Simulation summary

## tetragonal Ga$_2$Ir$_4$SrGe$_4$ (I-42m)
r²SCAN results
volume per atom: 18.1 Å³/atom